reaction between adsorbed cyclo[C(C(CH)(CH2))CH(O)CHC(C)CHCH] and adsorbed O that yields adsorbed cyclo[C(C(C)(CH2))CH(O)CHC(C)CHCH] and OH on Ru(0001); RPBE//rev-vdW-DF2; activation energy relative to the separately adsorbed reactants 1.61 eV
conversion of adsorbed CH2CHCH2 and adsorbed oxygen into adsorbed CH2CHCH and adsorbed OH on Ir(211); rev-vdW-DF2 (remark: this method missed its lab check); activation energy relative to the separately adsorbed reactants 1.75 eV
the reaction CH3C(O)2CHC(CH3)O* + O* → CH3C(O)2CHC(CH2)O* + OH* on Mo(111); rev-vdW-DF2 (remark: this method missed its lab check); activation energy relative to the separately adsorbed reactants 0.57 eV
reaction HCl* + O* → OH* + Cl* on Si-terminated hexagonal MoSi2(10-11); r2SCAN+rVV10//rev-vdW-DF2 (remark: the same calculation in rev-vdW-DF2 missed its lab check); activation energy relative to the separately adsorbed reactants 0.32 eV
the reaction RhCl(CO)2* + Al* → Rh(CO)2* + AlCl* on Rh(211); rev-vdW-DF2 (remark: this method missed its lab check; a lower path, on which other bonds change too, may exist); activation energy relative to the separately adsorbed reactants 0.28 eV
the reaction RuH2(PF3)4* + H* → RuH(PF3)4* + H2* on Ru/Si-terminated CsCl-type RuSi(110); optB88-vdW//rev-vdW-DF2 (remark: the same calculation in rev-vdW-DF2 missed its lab check; only an estimate, as no saddle converged); activation energy relative to the separately adsorbed reactants 0.36 eV
adsorbed Ti(CH3)F3 + adsorbed H → adsorbed TiF3 + adsorbed CH4 on Al-terminated Al3Ti(110); r2SCAN+rVV10//rev-vdW-DF2 (remark: the same calculation in rev-vdW-DF2 missed its lab check); activation energy relative to the separately adsorbed reactants 0.95 eV